{"compound": "free pair of neutral vanadium and krypton atoms", "system": "lowest state found, head-on (180° c.m. scattering), c.m. energies", "method": "scalar-relativistic ωB97M-V", "remark": "not checked against measurements", "classical turning point at 1000 eV [Å]": 0.559, "classical turning point at 3000 eV [Å]": 0.3872}
{"compound": "free pair of neutral chlorine and iron atoms", "system": "lowest state found, head-on (180° c.m. scattering), c.m. energies", "method": "scalar-relativistic LDA", "remark": "not checked against measurements", "classical turning point at 1000 eV [Å]": 0.4737, "classical turning point at 3000 eV [Å]": 0.3178}
{"compound": "free pair of neutral cobalt and technetium atoms", "system": "lowest state found, head-on (180° c.m. scattering), c.m. energies", "method": "scalar-relativistic LDA", "remark": "not checked against measurements", "classical turning point at 1 eV [Å]": 1.514, "classical turning point at 3 eV [Å]": 1.464, "classical turning point at 10 eV [Å]": 1.353, "classical turning point at 30 eV [Å]": 1.203, "classical turning point at 100 eV [Å]": 0.997, "classical turning point at 300 eV [Å]": 0.797}
{"compound": "free pair of neutral gallium and tantalum atoms", "system": "lowest state found, head-on (180° c.m. scattering), c.m. energies", "method": "scalar-relativistic LDA", "remark": "not checked against measurements", "classical turning point at 300 eV [Å]": 0.876, "classical turning point at 1000 eV [Å]": 0.657, "classical turning point at 3000 eV [Å]": 0.4824}